At the HSE level, LaBeGeH (P3m1, No. 156) shows a theoretical Eg (direct) of 1.37 eV, a density ρ of 5.84 g/cm3 and a decomposition energy (negative if stable) of -100 meV atom⁻¹.
According to HSE, Tl3In2Cl7 (P-1, No. 2) has a theoretical band gap Eg of 3.04 eV.
According to r2SCANh, Ti2Os (P-3m1, No. 164) has a magnetic moment of 0.03 μB/atom.
According to GGA-PBEsol, vanadium diselenide (P-3m1, No. 164) has a density ρ of 6.04 g/cm3 and a DOS at the Fermi level of 0.65 per eV per atom.
At the HSE level, calcium azide (C2/c, No. 15) shows a theoretical Eg (direct) of 5.06 eV.
At the GGA-PBE level, YbAg3 (Pm-3m, No. 221) shows a magnetic moment of 0.00 μB/atom.
According to a relaxation time of 10 fs in r2SCAN, KBaP (F-43m, No. 216) (temperature: 300, doping: 20) has an n-type PF_max (300 K, τ = 10 fs) of 29.7 μW/(cm K²) and a p-type power factor maximised over carrier concentration at 300 K for a 10 fs scattering time of 39.0 μW/(cm K²).
According to r2SCAN+rVV10, SnI2Cl4 (Pca21) has a volume of 36.0 Å^3/atom.
According to r2SCAN, from the Fermi surface, Ir3PtB (P3m1, No. 156) has a mean plasma energy ħω_p of 6.04 eV.
According to r2SCAN+rVV10, CaGaN (P4/nmm) has an energy width of the hyperbolic regime of 0.70 eV, a C*ab of 17, a CIE 1976 lightness (L*) of 64, an a* of 12, a CIE b* of 12 and a lowest of the three principal plasma energies of 1.94 eV.
At the r2SCAN, of the electrons alone, at long wavelengths level, Pb4O3I2 (C222) shows a birefringence of 0.116 and a refr. index of 2.590.
At the r2SCAN+rVV10 level, Ba4OI3Cl3 (P63mc, No. 186) shows a density ρ of 4.69 g/cm3, a decomposition energy (negative if stable) of 32 meV atom⁻¹ and a crystal binding energy relative to isolated atoms of 4.48 eV atom⁻¹.
According to r2SCAN+rVV10, Bi13O20 (P23) (no spin) has a density ρ of 9.40 g/cm3 and a crystal binding energy relative to isolated atoms of 4.04 eV atom⁻¹.
At the r²SCAN level, K2BaCdAs2 (Pmc21, No. 26) shows a volume of 30.8 Å^3/atom.
At the GGA-PBEsol level, CaIn2Te (P4/mmm, No. 123) (wavelength: 633, thickness: 10) shows a lowest of the three principal plasma energies of 0.28 eV, a middle principal plasma frequency normalised by the highest of 1, a spectral reflectance at 633 nm of 63 %, a −ε′/ε″ (633 nm) of 0.03, a CIE 1976 lightness (L*) of 82 and an a* of 2.
According to GGA-PBEsol, BaMg3Te (P-6m2, No. 187) has an enthalpy of formation of -0.36 eV atom⁻¹.
According to r2SCAN+D4, YTeBr (Pmmn, No. 59) (remark: without LO-TO splitting) has a highest-frequency Γ mode without LO–TO splitting of 198 cm^-1.
At the r²SCAN level, δ-tantalum mononitride (Fm-3m, No. 225) shows a smallest principal value of the plasma frequency tensor of 10.51 eV, a maximum plasma frequency over all directions of 10.51 eV, a vF (rms) of 11.00 10⁵ m/s, a product of bulk resistivity and electron mean free path of 5.1 10⁻¹⁶ Ω m², a best-axis resistivity scaling figure of merit ρ0 × λ of 5.1 10⁻¹⁶ Ω m² and a worst-axis ρλ product of 5.1 10⁻¹⁶ Ω m².
At the PET-OMat, anharmonic (SCPH) (on a structure that the potential relaxed and DFT didn't) level, LiLaTe2 (R-3m, No. 166) (temperature: 300) shows a lowest static phonon frequency in the supercell at 300 K (SCPH, machine-learned potential) of 13 cm^-1, a lowest cell-doubling ω_static (SCPH, 300 K, MLIP) of 19 cm^-1, a lattice anharmonicity σ from SCPH calculations at 300 K with a machine-learned force field of 0.33, a vibrational free energy at 300 K from SCPH with a machine-learned potential of -60.8 meV atom⁻¹ and a dynamical stabilization temperature (SCPH, machine-learned potential) of 0.0 K.
At the r2SCAN+rVV10 level, tungsten(VI) oxide (R3c, No. 161) shows a min. optical phonon freq. (Γ point) of 86 cm^-1, a maximum phonon frequency ω_max at Γ (with NAC) of 1064 cm^-1 and a mean polar phonon frequency of 118 cm^-1.
At the r2SCAN+rVV10 level, wurtzite magnesium telluride shows a theoretical band gap Eg of 3.15 eV. Experimentally, it has a band gap of 3.49 eV (β, wurtzite, direct).
According to HSE, LiMn2CuAs2 (P42/nmc, No. 137) has a theoretical band gap Eg of 1.09 eV.
At the r²SCAN level, NaCu2P2 (I4/mmm, No. 139) shows a density ρ of 4.73 g/cm3, a crystal binding energy relative to isolated atoms of 3.50 eV atom⁻¹ and a DOS at the Fermi level of 0.207 per eV per atom.
According to r²SCAN, Ba2CeTiO6 (C2/m) has a density ρ of 6.23 g/cm3, a decomposition energy (negative if stable) of 12 meV atom⁻¹ and a crystal binding energy relative to isolated atoms of 6.38 eV atom⁻¹.